Computed values

PBEsol gives an α-In2Se3-type monolayer of AlInS3 (S-Al-S-In-S from the bottom) (relaxed from a polar start, fourfold metal below and sixfold above) (remark: not checked against measurements; another form is lower than the polar one) a valence band edge E_v relative to the vacuum above the top surface of -6.829 eV and a conduction band minimum relative to the top vacuum level of -5.240 eV.

r²SCAN+rVV10 gives a bilayer of MoSiGeN4 (N-Si-N-Mo-N-Ge-N from the bottom) on MoSiGeN4 (N-Ge-N-Mo-N-Si-N from the bottom) in AbBcBbA BaAcAaB stacking (stacking sequence read from the bottom up, capital letters denote anions) (remark: not checked against measurements) an E_VBM(Γ) − E_vac (top side) of -5.770 eV, a layer 1 contribution to the VBM (layers counted from the bottom) of 50 %, a layer 2 contribution to the VBM (layers counted from the bottom) of 50 %, a CB edge position (K point) vs. top vacuum level of -4.335 eV, a projected weight of the lowest-energy conduction band state on layer 1 from the bottom of 50 % and a projected weight of the lowest-energy conduction band state on layer 2 from the bottom of 50 %.

HSE06 on r²SCAN+rVV10 geometries predicts that a bilayer of α-In2Se3-type Ga2Te3 (fourfold side down) on α-In2Se3-type Ga2Te3 (fourfold side up) in AcBbA BaAcB stacking (sites lettered from the bottom, anions in capitals) (remark: not checked against measurements; a layer's own planes slip at some shifts, so it may keep its form only by symmetry) has a valence band maximum at 0.30 of the way from Γ to M relative to the upper vacuum level of -5.551 eV, a layer 1 contribution to the VBM (layers counted from the bottom) of 50 %, a layer 2 contribution to the VBM (layers counted from the bottom) of 50 %, a conduction band edge at a fraction 0.96 of the Γ→M path, referenced to the vacuum level above the slab of -4.854 eV, a projected weight of the lowest-energy conduction band state on layer 1 from the bottom of 50 % and a projected weight of the lowest-energy conduction band state on layer 2 from the bottom of 50 %.

r²SCAN+rVV10 gives the van der Waals bilayer of monolayer H-WTe2 on polar monolayer CuInP2S6 (√3×√3 on 1×1 cells, rotated by 30°, the polar layer strained to fit, the polar layer's dipole towards H-WTe2, which lies on its side with the Cu) (remark: not checked against measurements) an E_V − E_vac(top) at Γ in the supercell's folded Brillouin zone of -4.888 eV, a layer 1 contribution to the VBM (layers counted from the bottom) of 0.00 %, a layer 2 contribution to the VBM (layers counted from the bottom) of 100 %, a lowest conduction band energy (at Γ of the folded supercell zone) minus the top vacuum energy of -3.829 eV, a projected weight of the lowest-energy conduction band state on layer 1 from the bottom of 94 % and a projected weight of the lowest-energy conduction band state on layer 2 from the bottom of 6 %.

rev-vdW-DF2 predicts that a bilayer of WSSe (Se-W-S from the bottom) on WSSe (S-W-Se from the bottom) in AbA BcB stacking (under a vertical pressure of 1 GPa, sites lettered from the bottom, anions in capitals) (remark: not checked against measurements) has a valence band edge E_v relative to the vacuum above the top surface of -5.864 eV and a conduction band minimum relative to the top vacuum level of -4.484 eV.

rev-vdW-DF2 with spin-orbit coupling gives a bilayer of GaSe-type GaInS2 (S-Ga-In-S from the bottom) on SnS2 in AbC AbbA stacking (stacking sequence read from the bottom up, capital letters denote anions, lattice-matched by strain) (remark: not checked against measurements) a vacuum-aligned VBM (upper-side vacuum as zero, at 0.28 of the Γ-to-K path) of -6.660 eV, a layer 1 contribution to the VBM (layers counted from the bottom) of 12 %, a layer 2 contribution to the VBM (layers counted from the bottom) of 88 %, a conduction band minimum at M relative to the top vacuum level of -5.783 eV, a projected weight of the lowest-energy conduction band state on layer 1 from the bottom of 96 % and a projected weight of the lowest-energy conduction band state on layer 2 from the bottom of 4 %.

rev-vdW-DF2 with spin-orbit coupling predicts that a 6-layer stack of WSe2 in AbA CaC AbA BcB CaC AbA stacking (sites lettered from the bottom, anions in capitals) (remark: not checked against measurements) has a VBM at K relative to the vacuum level above of -5.085 eV, a layer 1 contribution to the VBM (layers counted from the bottom) of 0.00 %, a layer 2 contribution to the VBM (layers counted from the bottom) of 0.00 %, a layer 3 contribution to the VBM (layers counted from the bottom) of 0.00 %, a layer 4 contribution to the VBM (layers counted from the bottom) of 0.00 % and a layer 5 contribution to the VBM (layers counted from the bottom) of 1 %.

rev-vdW-DF2 gives a bilayer of GaSe-type Ga2SSe (S-Ga-Ga-Se from the bottom) on PtSe2 in AbC AbbA stacking (stacking sequence read from the bottom up, capital letters denote anions, lattice-matched by strain) (remark: not checked against measurements) a valence band edge E_v relative to the vacuum above the top surface of -5.320 eV and a conduction band minimum relative to the top vacuum level of -4.120 eV.

HSE06 on r²SCAN+rVV10 geometries gives a 2D Al2Se3 monolayer of the α-In2Se3 structure type (geometry optimized from a polar guess, CN 4 metal at the bottom and CN 6 metal at the top) (remark: not checked against measurements) a valence band maximum at 0.24 of the way from Γ to M relative to the upper vacuum level of -7.112 eV and a conduction band minimum at M relative to the top vacuum level of -4.728 eV.

LDA predicts that a bilayer of HfSSe (S-Hf-Se from the bottom) in AbC AbC stacking (sites lettered from the bottom, anions in capitals) (remark: not checked against measurements) has a valence band edge E_v relative to the vacuum above the top surface of -5.805 eV and a conduction band minimum relative to the top vacuum level of -5.393 eV.

r²SCAN+rVV10 predicts that parallel CdI2-type ZnBr2-on-HfSe2 bilayer in AbC BcA registry (stacking sequence read from the bottom up, capital letters denote anions, lattice-matched by strain) (remark: not checked against measurements) has an E_VBM(Γ) − E_vac (top side) of -5.822 eV, a layer 1 contribution to the VBM (layers counted from the bottom) of 100 %, a layer 2 contribution to the VBM (layers counted from the bottom) of 0.00 %, a conduction band minimum at M relative to the top vacuum level of -4.929 eV, a projected weight of the lowest-energy conduction band state on layer 1 from the bottom of 100 % and a projected weight of the lowest-energy conduction band state on layer 2 from the bottom of 0.00 %.

optB86b-vdW predicts that an AbC BcA parallel bilayer of CdI2-structured PbCl2 (stacking sequence read from the bottom up, capital letters denote anions) (remark: not checked against measurements) has a valence band edge E_v relative to the vacuum above the top surface of -7.442 eV and a conduction band minimum relative to the top vacuum level of -4.382 eV.